At the DFT-r2SCAN level, La4IrO7 [C2/m] (remark: the magnetic order is undecided) shows a magnetic moment of 0.0 Bohr magnetons per atom.
According to DFT-r2SCAN, V2SnC MAX phase [P6_3/mmc] (remark: the magnetic order is undecided) has a magnetic moment of 0.0 Bohr magnetons per atom.
At the r²SCAN+rVV10 level, Nd2Ti3O8Cl2 [Pbcn] (remark: 4f moments left out) shows a magnetic moment of 0.0 Bohr magnetons per atom.
According to DFT-r2SCAN, KClO2 [Cmcm] has a magnetic moment of 0.0 Bohr magnetons per atom.
According to r²SCAN+rVV10, Na3AsS4 [P-42_1c] has a magnetic moment of 0.0 Bohr magnetons per atom.
At the DFT-r2SCAN level, LiAg2Cl3 [Cmc2_1] shows a magnetic moment of 0.0 Bohr magnetons per atom.
According to DFT-r2SCAN, α-CdCrO4 has a magnetic moment of 0.0 Bohr magnetons per atom.
According to DFT-r2SCAN, TaMn [Pm-3m] has a magnetic moment of 0.0 Bohr magnetons per atom.
At the DFT-HSE06 level, NiSO4 [Cmcm] shows a magnetic moment of 0.0 Bohr magnetons per atom.
According to DFT-r2SCAN, Mg2NF [I41/amd] has a magnetic moment of 0.0 Bohr magnetons per atom.
According to DFT-r2SCAN, Sr3IrN3 [P63/m] has a magnetic moment of 0.1 Bohr magnetons per atom.
At the DFT-r2SCAN level, FeTa2S6 [P-31m] (remark: the magnetic order is undecided) shows a magnetic moment of 0.0 Bohr magnetons per atom.
At the DFT-HSE06 level, pyrochlore Bi2Zr2O7 shows a magnetic moment of 0.0 Bohr magnetons per atom.
According to r²SCAN+rVV10, Cs2Mg3Te4 [Ibam] has a magnetic moment of 0.0 Bohr magnetons per atom.
According to DFT-r2SCAN, La5Sb4S [R-3m] has a magnetic moment of 0.0 Bohr magnetons per atom.
According to DFT-HSE06, Ga2Si2O7 [P2_1/c] has a magnetic moment of 0.0 Bohr magnetons per atom.